Simulation summary

DFT-r2SCAN gives BaPd2Bi2 (P21/m) (r2SCAN structure, axes b < a < c) (remark: without dispersion, so weakly bound layers or chains may lie too far apart) a mean Fermi velocity of 5.88 ×10⁵ m/s.

DFT-PBEsol predicts that Lu5Pt3 (No. 193) (at the r2SCAN equilibrium geometry) has a mean Fermi velocity of 2.96 ×10⁵ m/s.

LAK gives SrAu2Si2 (No. 139) (at the r2SCAN equilibrium geometry) a mean Fermi velocity of 9.41 ×10⁵ m/s.

DFT-HSE06 gives BaPt2Cd4 (No. 136) (at the r2SCAN equilibrium geometry) a mean Fermi velocity of 9.36 ×10⁵ m/s.

DFT-PBEsol gives Ta3Sb (No. 223) (at the r2SCAN equilibrium geometry) a mean Fermi velocity of 3.99 ×10⁵ m/s.

DFT-PBEsol gives SrPb3 (Pm-3m) (r2SCAN structure) (remark: the lattice has imaginary phonons at 295 K in one or more functionals) a mean Fermi velocity of 9.21 ×10⁵ m/s.

LAK gives SrPtAs (No. 194) (at the r2SCAN equilibrium geometry) a mean Fermi velocity of 7.24 ×10⁵ m/s.

LAK predicts that La3Sn5 (No. 63) (crystal structure from r2SCAN, cell edges b, a, c in order of increasing length) has a mean Fermi velocity of 3.57 ×10⁵ m/s.

DFT-HSE06 gives Mo3Se4 (No. 148) (at the r2SCAN equilibrium geometry) (remark: this method found a gap on its coarse mesh, which may be false) a mean Fermi velocity of 2.22 ×10⁵ m/s.

DFT-r2SCAN gives Mg2Ga (No. 190) (at the r2SCAN equilibrium geometry) a mean Fermi velocity of 7.19 ×10⁵ m/s.

LAK predicts that YRhB4 (No. 55) (geometry optimized at the r²SCAN level, axis convention c < a < b) has a mean Fermi velocity of 4.05 ×10⁵ m/s.

DFT-PBEsol predicts that Li2AgSn2 (No. 141) (at the r2SCAN equilibrium geometry) has a mean Fermi velocity of 8.43 ×10⁵ m/s.